Calculated properties

formula, system, functional, remark, ¹¹⁵In quadrupolar coupling constant C_Q [MHz], ηQ
reduced-density amorphous InGaZnO₄ (ρ = 4.75 g cm⁻³), "In atom (bonded to 6 O; 2.78 Å from the defect) at interstitial H (charge +1; as a hydroxyl; nearest metals In at 2.8 Å, In at 2.8 Å, Ga at 2.8 Å, In at 2.9 Å and Ga at 2.9 Å)", r²SCAN, "such values missed their lab check, which had only other elements; a learned potential made the glass", 219, 0.67